Simulation summary

1. MgCdZnS₃ [Cm, monoclinic]: DFT-PBEsol volume per atom 22.0 Å3/atom
2. boron phosphide [P-6m2, hexagonal], uniaxial strain ∥ [1-100]: -3%, transverse dimensions constant: rVV10 lowest zone-center optical phonon frequency (negative if imaginary) 35.96 1/cm